## Ni6GeP2 (P-62c), (10-12) surface, no spin
DFT-LDA results
WF: 5.02 eV

## MoFe4Sb4 (I4/m, #87)
r2SCAN meta-GGA results
maximum magnetic moment on an individual atom: 2.71 μ_B
μ_0M_s: 0.00 T
abs(P(EF)): 0.00 %
energy by which FM order is favored over the best competing order: -126 meV per magnetic atom

## FeCo4ZnSi2 (P4/mmm, #123)
r2SCAN meta-GGA results
net magnetic moment μ: 0.78 μ_B/atom

## CuAlSi2TeSe5 (P2)
HSE06 hybrid DFT results
computed minimum vertical gap between the valence and conduction bands: 1.84 eV
computed electronic band gap Eg with SOC included: 1.80 eV

## Pd4InAl (Pmc2_1, #26)
r²SCAN+rVV10 results
ΔEf: -0.68 eV atom⁻¹

## La2CoOsAl4 (P2_1/m, #11)
r2SCAN meta-GGA results
density: 6.61 g/cm3
formation energy with respect to competing phases: 72 meV per atom
cohesive energy: 4.85 eV atom⁻¹
N(EF): 0.41 per eV per atom

## KY2Ge2Te2 (R-3m)
r²SCAN+rVV10 results
ΔEf: -1.17 eV atom⁻¹

## In2Se (P6_3/mmc, #194)
r²SCAN+rVV10 results
modulus of rigidity: 13 GPa
Young's modulus (Y): 35 GPa

## Sc5Zr2Ta3Os10 (I4/mmm), (103) surface
r2SCAN meta-GGA results
surface energy σ: 3.01 J m-2

## Hf5H4S2 (I4/mmm, #139)
r2SCAN meta-GGA results
modulus of rigidity: 67 GPa
Young's modulus (Y): 169 GPa

## Li2In2TeSe3 (Pm, #6)
r²SCAN+rVV10 results
net magnetic moment μ: 0.00 μ_B/atom

## (100)-oriented Ba2PtH4 surface (Pnma, #62)
r²SCAN+rVV10 results
remark: may be polar
surface energy σ: 0.76 J m-2